Calculated properties

## rhombohedral CaSnO3 (space group R-3, no. 148), (0001) surface, 10.2 Å film
GGA-PBEsol results
E_vac − E_CBM: 1.37 eV

## 2H-GaS, two-dimensional (2D) nanosheet, 2 layers
PBEsol+D3 results
E_vac − E_CBM: 3.99 eV